First-principles data

## Mg6STe3Se2 in C2/m, No. 12
hybrid DFT (HSE06) results
enthalpy of formation: -1.17 eV atom⁻¹